First-principles data

We ran HSE06 ΔSCF on r2SCAN+rVV10 geometries on a C atom (in C6H16NSi; bonded to 3 H and C; one of 4 alike) of reacted SiH3(NiPr2) (split into C6H16NSi (on Hf and O) and H (on Hf)) on clean (001) face of HfO2 in the monoclinic phase (adsorbed at an areal density of 0.95/nm²) (remark: not checked against measurements; the surface is metastable, as it has a lower form; other products may be lower) and found that its core-level C 1s binding-energy shift (relative to C bonded to 3 H and C in gaseous SiH3(NiPr2)) is -0.02 eV.

When a C atom (bonded to H and 2 C, and to Ru of the surface; one of 4 alike) of intact adsorbed (benzene)(1,3-cyclohexadiene)ruthenium on pristine Ru(0001) (adsorbed at an areal density of 0.99/nm²) is calculated with RPBE ΔSCF on r2SCAN+rVV10 geometries (remark: not checked against measurements; partly dissociated, with a bond stretched by over 18%), the core-level C 1s binding-energy shift (relative to C bonded to H, 2 C and Ru in gaseous Ru(C6H6)(chd), a mean over 6 such atoms, after adding the adsorbate-free surface's work function) is -1.41 eV.

When a C atom (in C4H13N2Si; bonded to 3 H and C; one of 2 alike) of the adsorbed product of the step N-SiH2(NEt2)* + NH2 → N-SiH(NH2)(NEt2)* + H (earlier: SiH2(NEt2)2 binds at N-H and loses NEt2 as HNEt2) on β-Si3N4(0001) surface with 6.0 NH2 and 6.0 NH groups per nm² (adsorbed at an areal density of 0.67/nm²) is calculated with PBEsol ΔSCF on r2SCAN+rVV10 geometries (remark: not checked against measurements; the product may have lower forms), the core-level C 1s binding-energy shift (relative to C bonded to 3 H and C in gaseous SiH2(NEt2)2) is -0.99 eV.

When a C atom (in a molecule with no bond to the surface; bonded to 2 H, O and C; one of 3 alike) of intact adsorbed Sb(OEt)3 on α-cristobalite SiO2(101) with 4.9 single silanols per nm² (coverage 0.61 per nm²) is calculated with r2SCAN ΔSCF on r2SCAN+rVV10 geometries (remark: not checked against measurements; less sure, as electrons probably drifted into a level that the hole pulls down), the core-level C 1s binding-energy shift (relative to C bonded to 2 H, O and C in gaseous Sb(OEt)3) is 0.11 eV and the final-state (screening) part of the C 1s shift (relative to C bonded to 2 H, O and C in gaseous Sb(OEt)3) is -0.49 eV.